First-principles data

1. an O vacancy in amorphous InGaZnO4, 168-atom sample no. 6: r2SCAN (remark: a learned potential made the glass; not checked against measurements) long-range diffusion barrier relative to the most stable site, q = +2 1.39 eV